Simulation summary

At the DFT-PBEsol level, C3 Mo3 Ta1 W2 (space group #8) shows an a-axis lattice constant of 10.71 Å, a unit-cell edge length b of 3.047 Å and a cell parameter along the c axis of 7.061 Å. According to DFT-r2SCAN, Cu1 In2 (space group #142) has an a-axis lattice constant of 6.344 Å and a cell parameter along the c axis of 24.07 Å.